DFT results

1. V8Ru (I4/mmm), (110) surface, 6.3 Å film: DFT-r2SCAN ⟨d_NN⟩ 2.536 Å, height difference between the highest and lowest nuclei in the film 4.176 Å, minimum atomic pair distance r_min 2.523 Å
2. CuFeCoSn2 (Pmma): DFT-HSE06 (remark: doubtful) volume per atom 17.3 Å³/atom
3. wolframite-type ScNbO4, cerium substituting for scandium (Ce_Sc), 1/4 substitution: DFT-r2SCAN substitution energy 0.67 eV
4. NaLi2InF6 (R3), neutral lithium monovacancy (V_Li) (site 2 of 2), supercell size: 40 atoms: DFT-r2SCAN average nearest-neighbor outward relaxation at the defect site 0.252 Å, maximum host-atom displacement Δr_max 0.263 Å